Simulation summary

At the rev-vdW-DF2 level, the reaction Ti(CH3NCH2)(N(CH3)2)3* → Ti(N(CH3)2)3* + CH3NCH2* on Al-terminated Al3Ti(110) (remark: the barrier may be too low, as DFT didn't follow the whole path) shows a stretched Ti-N bond length in the TS geometry (bond breaking) of 3.05 Å, an abs(ν_imag) at the TS, rigid slab of 35 cm⁻¹, a net Bader charge of the adsorbate at the transition state of -1.81 e and a ZPE difference between transition state and initial state of -0.02 eV. At the r2SCAN+rVV10 on r2SCAN geometries level, interstitial Ru in organosilicate glass (SiCOH) with a CH3/Si ratio of 2/3 (charge 0, mean over cells' lowest sites) (remark: not checked against measurements; the glass is a bond-switching model) shows a formation energy in the Ru-rich limit (bulk Ru reference) of 4.29 eV and a solution energy relative to a free Ru atom of -2.38 eV. At the HSE06 on r2SCAN+rVV10 geometries level, vacancy-compensated Be-doped wurtzite Al0.67Sc0.33N (Be on 12.5% of cation sites, vacancies on 4.17% of N sites) (stress-free, one quasi-random Al26Sc16Be6N46 cell, lowest unconstrained path found for polarization reversal in 48 formula units) (remark: not checked against measurements) shows a ΔE_sw (switching barrier) of 42.8 meV per formula unit. At the rev-vdW-DF2 level, Hf(N(CH3)2)2N adsorbed on Hf/N-terminated HfN(100) shows a shortest adsorbate-to-substrate Hf–N bond distance of 2.11 Å, a shortest bond between an Hf atom of the adsorbate and an Hf atom of the surface of 3.00 Å, a shortest adsorbate-to-substrate N–Hf bond distance of 2.01 Å, a longest Hf–N bond in the adsorbed species of 2.25 Å and a longest C–N bond in the adsorbed species of 1.48 Å. According to HSE06 on r2SCAN geometries, a Zn atom (bonded to 5 O at 1.94 to 2.19 Å) in amorphous 4:1:1 indium-gallium-zinc oxide (defect-free, quenched sample 2) (remark: such values missed their lab check; a learned potential made the glass) has a nuclear quadrupole coupling constant C_Q of ⁶⁷Zn of 30.6 MHz. According to transition-state theory on r2SCAN+rVV10, bis(cyclopentadienyl)dihydridomolybdenum adsorbed on a full inhibitor layer of acetic acid (bound by AcOH + OH* → C2H3O2* + H2O; 5.4 per nm²), less one molecule per cell, on amorphous Al2O3 with 7.2 OH per nm² (1.11 nm² cell) (remark: not checked against measurements; one patch of a glass that a learned potential made; the reference layer relaxed to a lower form; the slab has a lower form; with estimated vibrations) has an Arrhenius E_a for molecular desorption at 250 °C of 0.68 eV, a log10 of the attempt frequency for molecular desorption in s⁻¹ at 250 °C of 17.0, a log10 k_des (k_des in s⁻¹) for desorption of the intact molecule at 150 °C of 8.9, a log10 k_des (k_des in s⁻¹) for desorption of the intact molecule at 250 °C of 10.5 and a log10 k_des (k_des in s⁻¹) for desorption of the intact molecule at 350 °C of 11.5. According to rev-vdW-DF2//r2SCAN+rVV10, the reaction N-H* + HfCp(OMe)3 → N-Hf(C5H5)(OMe)2* + MeOH (HfCp(OMe)3 = (cyclopentadienyl)trimethoxohafnium) on AlN(0001), with NH2 on three in four of the top Al atoms and NH3 on the rest (1.00 nm² cell) (remark: not checked against measurements; the polar slab has an unscreened field) has a reaction energy from the separated reactants to the adsorbed products of 0.00 eV, an overall reaction energy, separated reactants to separated products of 0.06 eV and an energy of desorption of the volatile product of 0.06 eV. According to B2GP-PLYP-D3(BJ)//ωB97X-D3(BJ), gas-phase OH⁺ formation via e⁻ + GeH(OH)3 → GeH(OH)2 + OH⁺ + 2e⁻ (remark: not checked against measurements) has a minimum energy thermochemically required for the reaction at 0 K of 17.44 eV. According to r2SCAN+rVV10, GaMe3 adsorbed on bare α-quartz SiO2(0001), closed by siloxane bridges (coverage 0.70 per nm², intact) has a deformation energy of the surface of 0.02 eV, a ΔE_def of the adsorbate of 0.03 eV, an adsorbate-surface interaction energy relative to the deformed fragments of -0.54 eV and a non-local van der Waals contribution to the adsorption energy of -0.30 eV. At the rev-vdW-DF2 level, cyclic CCH(O)CH2CH2CCHCH2CH2 adsorbed on the Rh(211) surface shows a shortest adsorbate-to-substrate O–Rh bond distance of 2.04 Å, a shortest adsorbate-to-substrate C–Rh bond distance of 2.06 Å, a shortest adsorbate-to-substrate H–Rh bond distance of 1.83 Å, a r(O–C) within the adsorbate of 1.44 Å, a longest C-C bond length in the adsorbate of 1.55 Å and a r(C–H) within the adsorbate of 1.15 Å. At the transition-state theory on r2SCAN-D4//PBE0-D3(BJ) level, the gas-phase reaction W(OiPr)5 → WH(OiPr)4 + Me2CO (remark: not checked against measurements; the saddle lies below the separated products) shows a common logarithm of the unimolecular rate coefficient in the high-pressure limit (s⁻¹), 200 °C of -4.1, a common logarithm of the unimolecular rate coefficient in the high-pressure limit (s⁻¹), 300 °C of -1.1 and a common logarithm of the unimolecular rate coefficient in the high-pressure limit (s⁻¹), 400 °C of 1.1. At the r2SCAN-D4//ωB97X-D3(BJ) level, F⁻ production by DEA to gas-phase CoF2(NH2) with CoF(NH2) as the neutral fragment (remark: not checked against measurements; an electronic state is unsure) shows a minimum energy thermochemically required for the reaction at 0 K of 0.59 eV. According to transition-state theory on r2SCAN+rVV10, one Kr atom in amorphous Si2N2O network (at one cell's bottleneck, in a ring of 5 Si, 4 N and 1 O atoms, centred 2.04 Å from the nearest atom of the undisturbed glass, closest contact Kr to Si 2.46 Å) (remark: not checked against measurements; a learned potential made the glass; uncertain by an order of magnitude or more; a real film may be far more permeable) has a log_10 of the 25 °C dilute-gas permeability through that cell, expressed in mol s⁻¹ m⁻¹ Pa⁻¹ of -126.5, a log_10 of the 200 °C dilute-gas permeability through that cell, expressed in mol s⁻¹ m⁻¹ Pa⁻¹ of -85.2, a log_10 of the 400 °C dilute-gas permeability through that cell, expressed in mol s⁻¹ m⁻¹ Pa⁻¹ of -64.3 and a log_10 of the 900 °C dilute-gas permeability through that cell, expressed in mol s⁻¹ m⁻¹ Pa⁻¹ of -43.2. At the r²SCAN level, La-doped polar orthorhombic Hf0.5Zr0.5O2 (Pca2₁) with La on 18.8% of cation sites and charge-compensating vacancies on 4.69% of O sites (stress-free, one quasi-random Hf13Zr13La6O61 cell, single domain, axis 1 the long one and 3 along the polarization as counted from fluorite) (remark: not checked against measurements; the polar phase is strongly distorted; functionals disagree widely) shows a piezoelectric strain coefficient d33 of -0.3 pm/V and an effective d33,f of a film clamped by its substrate, along c of -1.74 pm/V. At the scalar-relativistic LDA level, the Kr–Ru pair (neutral atoms, isolated) (lowest electronic state found, relative to the separate atoms) (remark: not checked against measurements) shows an interaction potential at an internuclear distance of 1.4 Å of 30.42 eV, an interaction potential at an internuclear distance of 1.5 Å of 19.50 eV, an interaction potential at an internuclear distance of 1.6 Å of 12.41 eV, an interaction potential at an internuclear distance of 1.8 Å of 4.569 eV, an interaction potential at an internuclear distance of 2 Å of 1.357 eV and an interaction potential at an internuclear distance of 2.2 Å of 0.192 eV. At the RPBE level, Cl substituting for Si at the Σ9 (221)[1-10] symmetric tilt grain boundary in fluorite CoSi2 (0.79 solute atoms per nm²) (remark: not checked against measurements) shows an E_seg at the most stable site vs. the same site type in bulk CoSi2 (negative if bound) of -0.90 eV. According to ωB97M-V//ωB97X-D3(BJ), the gas-phase dissociative electron attachment e⁻ + GeHFCl2 → GeHFCl + Cl⁻ (remark: not checked against measurements) has a minimum energy thermochemically required for the reaction at 0 K of 0.44 eV. According to harmonic transition-state theory on optB88-vdW//rev-vdW-DF2, CN* ⟶ C* + N* on TaSi2(10-12) with Si termination (remark: the same calculation in rev-vdW-DF2 missed its lab check on barriers; the surface itself rearranges) has a log10 of the forward rate constant in s⁻¹ at 200 °C of 3.6, a log10 of the forward rate constant in s⁻¹ at 300 °C of 5.2, a log10 of the forward rate constant in s⁻¹ at 400 °C of 6.3 and a log10 of the backward rate constant in site⁻¹ s⁻¹ at 300 °C and unit coverages of -0.3. According to r2SCAN + T-matrix and Boltzmann transport, Ni at a substitutional site in cubic diamond (C) (charge +1, 1 unpaired electron, no free-carrier scattering) (remark: this method missed its lab check on dopants that give free carriers; leaves out scattering by the defect's spin or reorientation; rough, as its spin state depends on the k-points; rough, as a distortion around the defect is nearly unstable) has a critical defect concentration for a 10% drop in κ_L at 300 K of 4.5e+17 cm⁻³ and a critical defect concentration for a 50% drop in κ_L at 300 K of 9.9e+18 cm⁻³. According to r²SCAN, Zn at the Σ11 (113)[1-10] symmetric tilt grain boundary in fcc Ir (substituting for Ir 2.3 Å from the boundary plane, one solute atom per 0.86 nm²) (remark: this method missed its lab check) has a segregation energy from substitutional solution in bulk iridium (negative when the solute is bound) of 0.05 eV. According to HSE06 on r2SCAN geometries, a Zn atom (bonded to 3 O; to 4 O without the defect; 2.99 Å from the defect) at interstitial H (charge -1; as a hydroxyl; nearest metals Zn at 2.4 Å, Ga at 2.6 Å, Ga at 2.7 Å, Zn at 3.0 Å and Ga at 3.0 Å) in amorphous In-Ga-Zn oxide (In:Ga:Zn = 1:1:2) (remark: such values missed their lab check; a learned potential made the glass; metals trap two of the electrons, and in HSE06 such forms are almost never as stable as charge +1) has a nuclear quadrupole coupling constant C_Q of ⁶⁷Zn of -13.1 MHz. At the PBEsol level, the band of the bend of GeH bonded to three Si (4 modes per cell) at the reacting site before the step H* + H* → H2(g) (at neighbouring atoms of two dimers in one row (Ge-H and Ge-H)) on otherwise bare Si(001)-2×1 (2.4 nm² cell) shows an intensity-weighted average harmonic wavenumber of 538 cm⁻¹. According to r2SCAN+rVV10, a slab model of the orthorhombic Pca21 HfO2 (101) surface (free-standing, 7 cation layers) (polar axis c, bare) (remark: not checked against measurements; it may have no barrier to the lower form; only metastable) has an effective coordination number in cation layer 7, counted from the positively polarized surface of 4.9. According to LAK + Boltzmann transport with a constant mean free path, pyrite-type OsO2 (r2SCAN structure) (remark: the same calculation in r2SCAN missed its lab check) has an initial slope dρ_H/dB of the ordinary Hall resistivity at 295 K (negative if electron-like) of 5.88 ×10⁻¹⁰ m³/C.